At the DD-PBE0 on HSE06 geometries level, C-site Cl complexed with an O interstitial (Cl<sub>C</sub>–O<sub>i</sub>) in 4H-silicon carbide in P6<sub>3</sub>mc (4H polytype, charge 0, spin 1/2, on the quasi-cubic site of C, about Cs symmetry, nucleus: C with 4 Si at 1.85 to 1.89 Å, 1.85 Å from the atom with the most spin, mean of 2 alike) shows an isotropic ¹³C hyperfine coupling constant of 58.7 MHz, an anisotropic ¹³C HFC A<sub>aniso</sub> (A∥ = A<sub>iso</sub> + 2A_aniso) of 1.84 MHz and an integrated spin magnetization in the atom's Voronoi volume of 0.036 electrons.